First-principles data

We ran r2SCAN ΔSCF on a Zn atom (with a share of the trapped electrons; neighbours O at 1.99, 2.00 and 2.02 Å; nearest metal Ga at 2.44 Å; 1.86 Å from the defect) at an O vacancy holding one H (charge -1; as H on metal; the missing O was bonded to 3 In and 1 Ga; nearest metals Ga at 1.5 Å, Zn at 1.9 Å, Ga at 2.2 Å, Zn at 3.2 Å and Ga at 3.3 Å) in amorphous-phase InGaZnO4 (remark: not checked against measurements; a learned potential made the glass; metals trap two of the electrons, and in HSE06 such forms are almost never as stable as charge +1; without the cell's charged background, about 0.2 eV higher per unit of positive charge) and found that its core-level Zn 2p binding-energy shift (relative to its element's mean in the defect-free film) is -0.41 eV.